First-principles data

| crystal | space group | case | method | result |
|---|---|---|---|---|
| MgRuO4 | I41/amd | - | SevenNet-l3i5 (machine-learned potential) | cell volume per atom 12.7 Å3/atom |
| FeAg2CuO4 | #10 | - | PBEsol | theoretical band gap E_g 0.00 eV |
| GeTiO3 | #99 | under 8 GPa | r2SCAN | cell volume per atom 11.5 Å3/atom |
| PdCuPSeS | #36 | in the PdCuAsSeS lattice | PBEsol | density of states within about 0.2 eV of the Fermi energy 0.288 states/eV per atom |